Formula, Symmetry, Case, Method, Remark, Result
Zn3SSeTe, P3m1, "neutral Zn-on-Te antisite, 24-atom cell", HSE06@PBE, "doubtful: differences from other cells or methods may come from unequal k-meshes, smearings or other settings", calculated widest gap in the density of states around E_F 1.058 eV
HfZrTiN3, P3m1, "Bi substituting for Hf, 1 in 4", r2SCAN, -, "length of lattice vector a 3.211 Å; c-axis lattice parameter 7.732 Å; ⟨d_NN⟩ (dopant site, 6-fold coordination) 2.378 Å; relative change in mean atomic volume 3.900 %"